LAK gives CsYLuBr7 in Amm2, orthorhombic (remark: doubtful: it includes the strain energy of another functional's geometry) an E_f of -2.23 eV/atom.

GGA-PBEsol gives Y2TeSe2 in C2/m, monoclinic a CBM effective mass of 0.31 m0.

HSE gives the (11-20) face of LaAgSeTe in R-3m, rhombohedral (11.8 Å thick) an IP of 4.98 eV.

r²SCAN predicts that the (10-10) surface of SrAgCu2Sb2 in P-3m1 (11.4 Å film) has an E_surf of 0.75 J/m^2.

HSE predicts that the (10-11) surface of Fe6Ga in R-3m (10.2 Å film) (remark: doubtful: it includes the strain energy of another functional's geometry) has an E_surf of 2.08 J/m^2.

vdW-DF-cx predicts that the (0 0 1) face of layered perovskite distrontium ruthenate in I4/mmm, tetragonal (12.7 Å thick) has a work function of 2.21 eV.

RS-DDH predicts that an arsenic atom occupying a selenium lattice site (site 1 of 6) in Cs2ZnP2Se6 in P-1, triclinic (sublattice concentration 1/24) (remark: doubtful) has a calculated largest gap near E_F of 1.317 eV and a calculated E_LUMO − E_HOMO of 1.317 eV.

rMS-RPBEl predicts that the (1 1 0) face of Ca2W2N5 in C2/m, monoclinic (14.0 Å thick) (remark: doubtful: it includes the strain energy of another functional's geometry) has an E_surf of 1.03 J/m^2.